{"formula": "4H-SiC", "sg": "P63mc", "case": "C on Si's site next to interstitial H, 4H polytype, charge 0, spin 1/2, on the hexagonal site of Si, about Cs symmetry, nucleus: C with 1 C at 1.57 Å and 3 Si at 1.91 to 2.00 Å, 1.57 Å from the atom with the most spin", "xc": "DD-PBE0 on HSE06 geometries", "isotropic ¹³C hyperfine coupling constant [MHz]": -19.3, "dipolar ¹³C hyperfine coupling constant T (A∥ = a_iso + 2T) [MHz]": -0.70, "atomic spin population (Voronoi partitioning) [electrons]": 0.004}